Calculated properties

At the TASK level, Ti2Ta2Nb2C3 [C2/m] (-0.75% uniaxial strain along [100]) shows a density of states within about 0.2 eV of the Fermi level of 0.401 states/eV per atom. At the v2-sregTM level, Na2LiNiH6 [Fm-3m] shows a density of states within about 0.2 eV of the Fermi level of 0.255 states/eV per atom. According to HSE06, carbon ditelluride [Cmce] (at 2 GPa) has a density of states within about 0.2 eV of the Fermi level of 0.031 states/eV per atom. According to r²SCAN, AlSb [P63/mmc] has a density of states within about 0.2 eV of the Fermi level of 0.311 states/eV per atom, a mean Fermi velocity of 8.437 10⁵ m/s and an energy relative to the Cm structure of -136.6 meV/atom. According to OFR2, LaPd6As [P4/mmm] has a density of states within about 0.2 eV of the Fermi level of 0.445 states/eV per atom. According to HSE06, LaLi2Au3 [P4/mmm] has a density of states within about 0.2 eV of the Fermi level of 0.388 states/eV per atom. According to HSE06, YPo [Fm-3m] has a density of states within about 0.2 eV of the Fermi level of 0.548 states/eV per atom and a mean Fermi velocity of 8.422 10⁵ m/s. At the vdW-DF3-opt2 level, Rh7Ag [Fm-3m] (+2.4% biaxial strain parallel to (001), zero out-of-plane strain) shows a density of states within about 0.2 eV of the Fermi level of 1.726 states/eV per atom, an energy relative to the unstrained cell of 25.83 meV/atom and a mean in-plane stress, positive in tension of 11.37 GPa.